Computed values

We ran r2SCAN+rVV10 on polar orthorhombic (Pca21) Hf<sub>0.5</sub>Zr<sub>0.5</sub>O<sub>2</sub> with Gd on 12.5% of the cation sites and compensating vacancies on 3.12% of the O sites ((111) film at -2% biaxial strain, one quasi-random Hf14Zr14Gd4O62 cell, single domain, axis 1 the long one and 3 along the polarization as counted from fluorite) (remark: not checked against measurements) and found that its C44 is 78 GPa, its C55 is 76 GPa and its C66 is 103 GPa.